DFT results

At the DFT (PBEsol) level, tetragonal V₄Ta₂ZrHfGe₄ (space group I4mm) shows a formation energy of -0.57 eV/atom.
At the r2SCAN+rVV10 level, monoclinic LiRbCsSb (space group P2₁/m) shows a formation energy of -0.62 eV/atom.
According to DFT (PBEsol), tetragonal Au₂ScSb (space group P4/mmm) has an average volume per atom of 19.2 Å3/atom.
According to DFT (r2SCAN), orthorhombic TiWTa₂C₄ (space group Amm2) has an electronic density of states near the Fermi level (within about 0.2 eV) of 0.396 states/eV per atom.